Simulation summary

Q: What does diffusion Monte Carlo on cohesion (with LDA's fixed nodes) give for tetragonal BaTe$_{3}$ (space group P$\bar{4}$2$_{1}$m)?
A: The DMC atomization energy per atom is 3.35 eV per atom.